At the PBE0-D3(BJ) on r2SCAN+rVV10 geometries level, one CO2 molecule in SiOCN (amorphous, 11 at% H, model formula Si$_{40}$O$_{40}$N$_{18}$C$_{10}$H$_{14}$) (at one cell's lowest site, centred 3.1 Å from the nearest atom of the undisturbed glass, closest contact O to H 2.70 Å) (remark: not checked against measurements; the glass is a bond-switching model; for the intact gas, which may also react with the glass) shows an E$_{sol}$ (vs. free gas, < 0 if bound) of -0.57 eV.
According to RPBE//rev-vdW-DF2, HCl* + * → Cl* + H* on Al-terminated θ-CuAl$_2$(001), with * a surface site (remark: not checked against measurements) has a surface reaction energy ΔE, each adsorbate in its own cell of -1.35 eV.
According to DD-PBE0, interstitial H in amorphous In-Zn oxide (In:Zn = 2:1) (mean over sites) (remark: a learned potential made the glass; not checked against measurements; some of its traps are shallow in r2SCAN, and may ionise in a larger cell) has a transition level ε(+/−) measured down from the CBM of -0.74 eV, a trap depth below E$_C$ of the (+1/-1) level, after any downhill migration hop in each charge state of -0.75 eV and a position of the (+1/-1) defect level below the bottom of the conduction band (hydride centres only in the -1 state) of -1.06 eV.
According to HSE06, CrB-type nickel monoboride (remark: not checked against measurements) has a Sharvin conductance per unit area through the (001) plane of 0.845 ×10¹⁵ S/m², a Sharvin conductance per unit area through the (100) plane of 0.613 ×10¹⁵ S/m², a Sharvin conductance per unit area through the (010) plane of 0.687 ×10¹⁵ S/m², a Sharvin conductance per unit area through the (110) plane of 0.623 ×10¹⁵ S/m², a Sharvin conductance per unit area through the (101) plane of 0.687 ×10¹⁵ S/m² and a Sharvin conductance per unit area through the (011) plane of 0.793 ×10¹⁵ S/m².